formula	system	functional	remark	result
a-SiBCN containing 8 at.% H (Si28B24N54C8H10 cell)	one Ar atom, in the ring of 3 Si, 4 B, 1 C and 6 N atoms forming one cell's bottleneck, centered 1.37 Å from the closest atom of the undeformed glass, with a closest contact of 2.17 Å between Ar and H	r2SCAN on r2SCAN+rVV10 geometries	not checked against measurements; the glass is a bond-switching model	activation energy for permeation, from the gas phase to the top of the easiest path through the glass 2.65 eV; migration barrier from the lowest-energy site to the highest saddle point on the most favorable path through the glass 2.76 eV
amorphous silicon oxycarbide with 9% C and no H (modelled as Si42C10O64)	one Kr atom, at one cell's bottleneck, in a ring of 9 Si and 9 O atoms, centred 2.46 Å from the nearest atom of the undisturbed glass, closest contact Kr to O 2.66 Å	rev-vdW-DF2 on r2SCAN+rVV10 geometries	not checked against measurements; the glass is a bond-switching model	activation energy for permeation, from the gas phase to the top of the easiest path through the glass 1.03 eV; migration barrier from the lowest-energy site to the highest saddle point on the most favorable path through the glass 1.36 eV
densified amorphous SiO2	one HCl molecule, at one cell's bottleneck, in a ring of 9 Si and 9 O atoms, centred 1.99 Å from the nearest atom of the undisturbed glass, closest contact H to O 1.51 Å	rev-vdW-DF2 on r2SCAN+rVV10 geometries	not checked against measurements; the glass is a bond-switching model; for the intact gas, which may also react with the glass; the top is approximate, as no saddle converged	activation energy for permeation, from the gas phase to the top of the easiest path through the glass 2.31 eV; migration barrier from the lowest-energy site to the highest saddle point on the most favorable path through the glass 2.17 eV
methyl-terminated OSG (SiCOH) with Me/Si ≈ 0.67 (Si27C18O45H54 cell)	one He atom, bottleneck geometry for a single cell: centre to nearest atom of the empty glass 2.15 Å, shortest guest–glass separation He···H 2.47 Å	r2SCAN on r2SCAN+rVV10 geometries	not checked against measurements; the glass is a bond-switching model; the gas only turns or shifts at the saddle; a lower path may be missing	activation energy for permeation, from the gas phase to the top of the easiest path through the glass 0.09 eV; migration barrier from the lowest-energy site to the highest saddle point on the most favorable path through the glass 0.09 eV
Si36O75H6 model of amorphous SiO2 with a 1:6 OH-to-Si ratio	one CH4 molecule, bottleneck geometry for a single cell: centre to nearest atom of the empty glass 0.54 Å, shortest guest–glass separation H···O 2.27 Å	r2SCAN+rVV10	not checked against measurements; the glass is a bond-switching model	activation energy for permeation, from the gas phase to the top of the easiest path through the glass 0.86 eV; migration barrier from the lowest-energy site to the highest saddle point on the most favorable path through the glass 1.13 eV; ZPE-corrected minus uncorrected permeation barrier 0.08 eV
phosphosilicate glass with one P to eight Si (modelled as Si32P4O74)	one CH4 molecule, at one cell's bottleneck, in a ring of 9 Si, 1 P and 10 O atoms, centred 2.23 Å from the nearest atom of the undisturbed glass, closest contact H to O 2.01 Å	PBE0-D3(BJ) on r2SCAN+rVV10 geometries	not checked against measurements; the glass is a bond-switching model	activation energy for permeation, from the gas phase to the top of the easiest path through the glass 1.17 eV; migration barrier from the lowest-energy site to the highest saddle point on the most favorable path through the glass 1.27 eV
Si4O5N2 in the amorphous state	one N2 molecule, guest in the ring of 7 Si, 3 N and 4 O forming one cell's bottleneck, centered 2.13 Å from the nearest atom of the guest-free glass, with a closest N–O contact of 2.53 Å	PBE0-D3(BJ) on r2SCAN+rVV10 geometries	not checked against measurements; a learned potential made the glass	activation energy for permeation, from the gas phase to the top of the easiest path through the glass 1.16 eV; migration barrier from the lowest-energy site to the highest saddle point on the most favorable path through the glass 1.23 eV
FSG dielectric (SiOF) with [F] = 7 at.% (Si36F8O68)	one NO molecule, diffusion bottleneck in one simulation cell, ring of 9 Si + 9 O, center 1.58 Å from the nearest unperturbed host atom, closest contact d(N–F) = 2.38 Å	r2SCAN+rVV10	not checked against measurements; the glass is a bond-switching model; the search can miss sites where the gas takes an electron or reacts; a lower path may be missing	activation energy for permeation, from the gas phase to the top of the easiest path through the glass 0.59 eV; migration barrier from the lowest-energy site to the highest saddle point on the most favorable path through the glass 0.93 eV; ZPE-corrected minus uncorrected permeation barrier 0.05 eV
hydrogenated amorphous silicon carbonitride (a-SiCN:H, 39 at.% H, Si36N22C28H54 cell)	one triplet O2 molecule, at the diffusion bottleneck of one supercell, ring containing 13 Si, 10 C and 3 N, centred 1.84 Å from the nearest atom of the undistorted network, closest approach O···H 2.18 Å	PBE0-D3(BJ) on r2SCAN+rVV10 geometries	not checked against measurements; the glass is a bond-switching model; the search can miss sites where the gas takes an electron or reacts	activation energy for permeation, from the gas phase to the top of the easiest path through the glass 0.34 eV; migration barrier from the lowest-energy site to the highest saddle point on the most favorable path through the glass 0.54 eV
low-k organosilicate glass (SiCOH) with a 1:1 CH3:Si ratio (Si22C22O33H66 supercell)	one HF molecule	r2SCAN+rVV10	not checked against measurements; the glass is a bond-switching model; in some cells a lower path may be missing, or one of the path's saddles is unconfirmed, so the barrier may be too low, or the top is approximate, as no saddle converged	median activation energy of permeability for 5 model cells (peak of the lowest-barrier path across the glass, gas-phase reference) -0.18 eV; E_top − E_gas for permeation, ZPE included (highest point of the easiest path through the glass above the free-gas level, 5-cell median) -0.11 eV; diffusion energy barrier ΔE_diff (top of the easiest pathway through the glass, with the lowest-energy site as zero), median value for 5 cells 0.39 eV; diffusion barrier height ΔE‡ + ΔZPE (highest point of the easiest path through the glass minus the lowest site, median of 5 cells) 0.39 eV
hydrogenated amorphous silicon nitride (a-SiN:H, 20 at.% H, Si44N62H26 supercell)	one CO molecule, bottleneck geometry for a single cell: centre to nearest atom of the empty glass 1.66 Å, shortest guest–glass separation C···H 2.24 Å	r2SCAN+rVV10	not checked against measurements; the glass is a bond-switching model; bonds of the glass change; for the intact gas, which may also react with the glass; the gas reacts beyond the saddle	activation energy for permeation, from the gas phase to the top of the easiest path through the glass 2.59 eV; migration barrier from the lowest-energy site to the highest saddle point on the most favorable path through the glass 2.27 eV; ZPE-corrected minus uncorrected permeation barrier 0.07 eV
HfSiO4 in the amorphous state	one Ar atom, at one cell's limiting aperture, a ring window of 3 Hf, 2 Si and 5 O atoms, centered 2.04 Å from the closest atom of the undeformed glass, nearest contact Ar–O 2.58 Å	r2SCAN+rVV10	not checked against measurements; a learned potential made the glass	activation energy for permeation, from the gas phase to the top of the easiest path through the glass 2.22 eV; migration barrier from the lowest-energy site to the highest saddle point on the most favorable path through the glass 2.25 eV; ZPE-corrected minus uncorrected permeation barrier 0.03 eV
carbon-doped oxide (SiCOH) with one CH3 for every three Si (amorphous Si30C10O55H30 model)	one NH3 molecule	r2SCAN+rVV10	not checked against measurements; the glass is a bond-switching model; in some cells what the saddle joins is unconfirmed, or a lower path may be missing, or the top is approximate, as no saddle converged	median activation energy of permeability for 5 model cells (peak of the lowest-barrier path across the glass, gas-phase reference) 0.23 eV; E_top − E_gas for permeation, ZPE included (highest point of the easiest path through the glass above the free-gas level, 5-cell median) 0.31 eV; diffusion energy barrier ΔE_diff (top of the easiest pathway through the glass, with the lowest-energy site as zero), median value for 5 cells 0.74 eV; diffusion barrier height ΔE‡ + ΔZPE (highest point of the easiest path through the glass minus the lowest site, median of 5 cells) 0.70 eV
Si40C44H60 model of a-SiC:H at 42 at% H	one CO2 molecule, bottleneck geometry for a single cell: centre to nearest atom of the empty glass 1.73 Å, shortest guest–glass separation O···H 2.02 Å	rev-vdW-DF2 on r2SCAN+rVV10 geometries	not checked against measurements; the glass is a bond-switching model; for the intact gas, which may also react with the glass	activation energy for permeation, from the gas phase to the top of the easiest path through the glass 1.28 eV; migration barrier from the lowest-energy site to the highest saddle point on the most favorable path through the glass 1.38 eV
a-SiOCN containing 11 at.% H (Si40O40N18C10H14 cell)	one CH4 molecule, at one cell's bottleneck, in a ring of 9 Si, 2 C, 4 N and 3 O atoms, centred 1.66 Å from the nearest atom of the undisturbed glass, closest contact H to H 1.79 Å	r2SCAN+rVV10	not checked against measurements; the glass is a bond-switching model	activation energy for permeation, from the gas phase to the top of the easiest path through the glass 1.50 eV; migration barrier from the lowest-energy site to the highest saddle point on the most favorable path through the glass 1.87 eV; ZPE-corrected minus uncorrected permeation barrier 0.13 eV
amorphous sp²-bonded BN	one N2 molecule, at one cell's bottleneck, in a ring of 5 B and 5 N atoms, centred 1.93 Å from the nearest atom of the undisturbed glass, closest contact N to B 1.95 Å	r2SCAN+rVV10	not checked against measurements; the glass is a bond-switching model; for the intact gas, which may also react with the glass	activation energy for permeation, from the gas phase to the top of the easiest path through the glass 5.51 eV; migration barrier from the lowest-energy site to the highest saddle point on the most favorable path through the glass 5.92 eV; ZPE-corrected minus uncorrected permeation barrier 0.09 eV
BPSG with an atomic ratio B:P:Si = 3:2:14 (modeled as Si28B6P4O75)	one NO molecule	rev-vdW-DF2 on r2SCAN+rVV10 geometries	not checked against measurements; the glass is a bond-switching model; the search can miss sites where the gas takes an electron or reacts	median activation energy of permeability for 5 model cells (peak of the lowest-barrier path across the glass, gas-phase reference) 0.60 eV; diffusion energy barrier ΔE_diff (top of the easiest pathway through the glass, with the lowest-energy site as zero), median value for 5 cells 0.90 eV
Al2SiO5 in the amorphous state	one N2 molecule, at one cell's limiting aperture, a ring window of 3 Al, 3 Si and 6 O atoms, centered 1.95 Å from the closest atom of the undeformed glass, nearest contact N–O 2.25 Å	rev-vdW-DF2 on r2SCAN+rVV10 geometries	not checked against measurements; a learned potential made the glass; bonds of the glass change; the top is approximate, as no saddle converged	activation energy for permeation, from the gas phase to the top of the easiest path through the glass 3.22 eV
amorphous Si40O70 (SiOₓ, x = 1.75)	one H2 molecule, at one cell's limiting aperture, a ring window of 7 Si and 6 O atoms, centered 2.45 Å from the closest atom of the undeformed glass, nearest contact H–O 2.58 Å	r2SCAN+rVV10	not checked against measurements; the glass is a bond-switching model	activation energy for permeation, from the gas phase to the top of the easiest path through the glass 0.10 eV; migration barrier from the lowest-energy site to the highest saddle point on the most favorable path through the glass 0.23 eV; ZPE-corrected minus uncorrected permeation barrier 0.08 eV
HfO2 in the amorphous state	one N2 molecule, bottleneck geometry for a single cell: centre to nearest atom of the empty glass 1.35 Å, shortest guest–glass separation N···O 2.12 Å	r2SCAN+rVV10	not checked against measurements; a learned potential made the glass; bonds of the glass change; for the intact gas, which may also react with the glass; the gas reacts beyond the saddle; a lower path may be missing	activation energy for permeation, from the gas phase to the top of the easiest path through the glass 6.20 eV; migration barrier from the lowest-energy site to the highest saddle point on the most favorable path through the glass 4.57 eV; ZPE-corrected minus uncorrected permeation barrier 0.08 eV
Al3O3N in the amorphous state	one Ar atom	r2SCAN+rVV10	not checked against measurements; a learned potential made the glass; in some cells one of the path's saddles is unconfirmed, so the barrier may be too low, or a lower path may be missing	median activation energy of permeability for 5 model cells (peak of the lowest-barrier path across the glass, gas-phase reference) 5.53 eV; E_top − E_gas for permeation, ZPE included (highest point of the easiest path through the glass above the free-gas level, 5-cell median) 5.56 eV; diffusion energy barrier ΔE_diff (top of the easiest pathway through the glass, with the lowest-energy site as zero), median value for 5 cells 3.45 eV; diffusion barrier height ΔE‡ + ΔZPE (highest point of the easiest path through the glass minus the lowest site, median of 5 cells) 3.45 eV
hydrogenated amorphous silicon carbonitride (a-SiCN:H, 21 at.% H, Si46N32C26H28 cell)	one Ar atom, at the diffusion bottleneck of one supercell, ring containing 11 Si, 5 C and 6 N, centred 1.69 Å from the nearest atom of the undistorted network, closest approach Ar···H 2.24 Å	rev-vdW-DF2 on r2SCAN+rVV10 geometries	not checked against measurements; the glass is a bond-switching model	activation energy for permeation, from the gas phase to the top of the easiest path through the glass 0.90 eV; migration barrier from the lowest-energy site to the highest saddle point on the most favorable path through the glass 1.03 eV
Si3N4 in the amorphous state	one H2 molecule, bottleneck site of one supercell, within a ring formed by 4 Si and 4 N atoms, centred 1.8 Å from the closest atom of the undistorted network, shortest contact H···Si = 1.87 Å	PBE0-D3(BJ) on r2SCAN+rVV10 geometries	not checked against measurements; a learned potential made the glass; for the intact gas, which may also react with the glass	activation energy for permeation, from the gas phase to the top of the easiest path through the glass 2.95 eV; migration barrier from the lowest-energy site to the highest saddle point on the most favorable path through the glass 2.88 eV
amorphous Si2N2O	one H2O molecule, at one cell's bottleneck, in a ring of 6 Si, 3 N and 3 O atoms, centred 1.4 Å from the nearest atom of the undisturbed glass, closest contact H to O 1.47 Å	rev-vdW-DF2 on r2SCAN+rVV10 geometries	not checked against measurements; a learned potential made the glass; for the intact gas, which may also react with the glass	activation energy for permeation, from the gas phase to the top of the easiest path through the glass 4.46 eV; migration barrier from the lowest-energy site to the highest saddle point on the most favorable path through the glass 5.04 eV